Simulation summary

When the H-Al pair (H_i–Al_Sc) in cubic scandium(III) oxide (in its lowest form at each charge) is calculated with r2SCAN meta-GGA (remark: not checked against measurements), the lowest principal value of the force dipole tensor at defect charge q = +1, Fermi level at the top of the valence band (positive when it dilates the crystal) is -8.8 eV, the middle of the three eigenvalues of the elastic dipole P, charge state q = +1, Fermi level pinned at the VBM, P > 0 for expansion is -6.8 eV and the elastic dipole tensor, max. principal value (q = +1, EF at VBM, > 0 for expansion) is -3.8 eV. When the O-Mo pair (O_i–Mo_In) in bixbyite indium sesquioxide (space group Ia-3) (in its lowest form at each charge) is calculated with DD-r2SCAN (remark: not checked against measurements), the lowest principal value of the force dipole tensor at defect charge q = +1, Fermi level at the top of the valence band (positive when it dilates the crystal) is -2.4 eV, the middle of the three eigenvalues of the elastic dipole P, charge state q = +1, Fermi level pinned at the VBM, P > 0 for expansion is 3.1 eV and the elastic dipole tensor, max. principal value (q = +1, EF at VBM, > 0 for expansion) is 5.4 eV.